When bismuth-doped diamond (Fd-3m, 1.56% of C sites substituted, 2.8×10²¹ cm⁻³) (neutral dopants in a periodic supercell, undoped r2SCAN lattice parameters, without SOC) is calculated with r2SCAN meta-GGA (remark: not checked against measurements; its carriers are neither clearly free nor bound), the mean energy of the Bi s level in the conduction band (above the valence band edge) is 4.19 eV, the bottom of the Bi s level in the conduction band (above the valence band edge) is 3.60 eV, the top of the Bi s level in the conduction band (above the valence band edge) is 4.43 eV, the filling of the Bi s level in the conduction band is 21 % and the share on Bi of the Bi s level in the conduction band is 32 %.